Calculated properties

hexagonal YNiSi (P-6m2, no. 187) was studied in r²SCAN, where its solar-weighted absorptance of a planar surface equals 38 %, its LSPR quality factor −ε′/ε″ (λ = 633 nm) equals 0.71, its optical reflectivity at a wavelength of 633 nm equals 66 %, its difference in reflectivity between polarization directions at a wavelength of 633 nm equals 9 points and its median-to-maximum ratio of the plasma frequencies along the three principal axes equals 1.
orthorhombic AgAlGe (Ima2, no. 46) was studied in r²SCAN, where its solar-weighted absorptance of a planar surface equals 24 %, its LSPR quality factor −ε′/ε″ (λ = 633 nm) equals 0.72, its optical reflectivity at a wavelength of 633 nm equals 75 %, its visible light transmission (VLT) at 10 nm film thickness equals 13 %, its difference in reflectivity between polarization directions at a wavelength of 633 nm equals 12 points and its ⟨ε_2^inter⟩ (λ = 800–2500 nm) equals 75.6.
hexagonal SrIrB (P-6m2, no. 187) was studied in r²SCAN, where its solar-weighted absorptance of a planar surface equals 48 %, its LSPR quality factor −ε′/ε″ (λ = 633 nm) equals 0.00, its optical reflectivity at a wavelength of 633 nm equals 33 %, its visible light transmission (VLT) at 10 nm film thickness equals 31 %, its difference in reflectivity between polarization directions at a wavelength of 633 nm equals 7 points and its median-to-maximum ratio of the plasma frequencies along the three principal axes equals 1.
orthorhombic Ca2Pt2Si (Fdd2, no. 43) was studied in r²SCAN, where its solar-weighted absorptance of a planar surface equals 44 %, its LSPR quality factor −ε′/ε″ (λ = 532 nm) equals 0.17, its optical reflectivity at a wavelength of 532 nm equals 52 %, its visible light transmission (VLT) at 10 nm film thickness equals 36 % and its difference in reflectivity between polarization directions at a wavelength of 532 nm equals 24 points.
cubic Mg2RuGe (F-43m, no. 216) was studied in r²SCAN, where its solar-weighted absorptance of a planar surface equals 44 %, its LSPR quality factor −ε′/ε″ (λ = 633 nm) equals 0.46, its optical reflectivity at a wavelength of 633 nm equals 55 %, its visible light transmission (VLT) at 10 nm film thickness equals 42 %, its difference in reflectivity between polarization directions at a wavelength of 633 nm equals 0 points and its median-to-maximum ratio of the plasma frequencies along the three principal axes equals 1.
rhombohedral Li6Hg (R-3, no. 148) was studied in r²SCAN, where its solar-weighted absorptance of a planar surface equals 18 %, its LSPR quality factor −ε′/ε″ (λ = 555 nm) equals 2.86, its optical reflectivity at a wavelength of 555 nm equals 82 %, its visible light transmission (VLT) at 10 nm film thickness equals 58 %, its difference in reflectivity between polarization directions at a wavelength of 555 nm equals 8 points and its median-to-maximum ratio of the plasma frequencies along the three principal axes equals 1.
MgHg5Zn2 (Amm2) was studied in r²SCAN, where its solar-weighted absorptance of a planar surface equals 16 %, its LSPR quality factor −ε′/ε″ (λ = 532 nm) equals 2.02, its optical reflectivity at a wavelength of 532 nm equals 83 %, its visible light transmission (VLT) at 10 nm film thickness equals 20 % and its difference in reflectivity between polarization directions at a wavelength of 532 nm equals 15 points.
cubic Y4SbTe3 (Pm-3m, no. 221) was studied in r²SCAN, where its solar-weighted absorptance of a planar surface equals 52 %, its LSPR quality factor −ε′/ε″ (λ = 800 nm) equals 1.03, its optical reflectivity at a wavelength of 800 nm equals 53 %, its visible light transmission (VLT) at 10 nm film thickness equals 66 %, its difference in reflectivity between polarization directions at a wavelength of 800 nm equals 0 points and its median-to-maximum ratio of the plasma frequencies along the three principal axes equals 1.
cubic HfRe2 (Fd-3m, no. 227) was studied in r²SCAN, where its solar-weighted absorptance of a planar surface equals 38 %, its LSPR quality factor −ε′/ε″ (λ = 450 nm) equals 0.19, its optical reflectivity at a wavelength of 450 nm equals 61 % and its difference in reflectivity between polarization directions at a wavelength of 450 nm equals 0 points.
trigonal indium antimony telluride (P-3m1, no. 164) was studied in r2SCAN+rVV10, where its solar-weighted absorptance of a planar surface equals 40 %, its LSPR quality factor −ε′/ε″ (λ = 532 nm) equals 0.00, its optical reflectivity at a wavelength of 532 nm equals 60 % and its visible light transmission (VLT) at 10 nm film thickness equals 16 %.
Within r²SCAN, tetragonal BaGa3Al2 (I4/mmm, no. 139) is found to have a solar-weighted absorptance of a planar surface of 38 %, a LSPR quality factor −ε′/ε″ (λ = 300 nm) of 0.78, an optical reflectivity at a wavelength of 300 nm of 61 %, a visible light transmission (VLT) at 10 nm film thickness of 18 % and a difference in reflectivity between polarization directions at a wavelength of 300 nm of 5 points.
orthorhombic ReTcP (Pnma, no. 62) was studied in r²SCAN, where its solar-weighted absorptance of a planar surface equals 45 %, its LSPR quality factor −ε′/ε″ (λ = 633 nm) equals 0.00, its optical reflectivity at a wavelength of 633 nm equals 57 %, its visible light transmission (VLT) at 10 nm film thickness equals 16 % and its difference in reflectivity between polarization directions at a wavelength of 633 nm equals 1 points.
trigonal Mg5Ga3 (P-31m, no. 162) was studied in r²SCAN, where its solar-weighted absorptance of a planar surface equals 16 %, its LSPR quality factor −ε′/ε″ (λ = 633 nm) equals 1.56, its optical reflectivity at a wavelength of 633 nm equals 83 %, its visible light transmission (VLT) at 10 nm film thickness equals 17 %, its difference in reflectivity between polarization directions at a wavelength of 633 nm equals 6 points and its median-to-maximum ratio of the plasma frequencies along the three principal axes equals 0.87.
monoclinic Y2Mo3Si4 (P2_1/c, no. 14) was studied in r²SCAN, where its solar-weighted absorptance of a planar surface equals 48 %, its LSPR quality factor −ε′/ε″ (λ = 250 nm) equals 0.00, its optical reflectivity at a wavelength of 250 nm equals 41 %, its visible light transmission (VLT) at 10 nm film thickness equals 24 %, its difference in reflectivity between polarization directions at a wavelength of 250 nm equals 3 points and its median-to-maximum ratio of the plasma frequencies along the three principal axes equals 0.96.
Within r²SCAN, orthorhombic OsO2Cl (Cmcm, no. 63) is found to have a solar-weighted absorptance of a planar surface of 45 % and a visible light transmission (VLT) at 20 nm film thickness of 50 %.
orthorhombic ScCuSi (Pnma, no. 62) was studied in r2SCAN+rVV10, where its solar-weighted absorptance of a planar surface equals 48 %, its LSPR quality factor −ε′/ε″ (λ = 633 nm) equals 0.00, its optical reflectivity at a wavelength of 633 nm equals 51 %, its visible light transmission (VLT) at 10 nm film thickness equals 25 %, its difference in reflectivity between polarization directions at a wavelength of 633 nm equals 6 points and its ⟨ε_2^inter⟩ (λ = 800–2500 nm) equals 28.1.